Simulation summary

reaction Ir(EtCp)(cod)* + O* → Ir(cod)* + cyclo[C(CH2CH3)(O)CHCHCHCH]* on Ir(211), cod: 1,5-cyclooctadiene
functional: r2SCAN+rVV10//rev-vdW-DF2
remark: the same calculation in rev-vdW-DF2 missed its lab check; an adsorbate's ring lies on the surface, and has nearly left its metal; the saddle is only one stage's, and another may be higher; the barrier may be far too high, as the path may not begin at the reactant's lowest pose; DFT didn't follow the whole path
activation barrier with respect to the separately adsorbed reactants: 2.16 eV

the reaction cyclo[CCH2CHCHCCH2CHCH]* + O* → cyclo[CCH2CHCHCCHCHCH]* + OH* on Rh(100)
functional: optB88-vdW//rev-vdW-DF2
remark: the same calculation in rev-vdW-DF2 missed its lab check; a lower path, on which other bonds change too, may exist
activation barrier with respect to the separately adsorbed reactants: 1.07 eV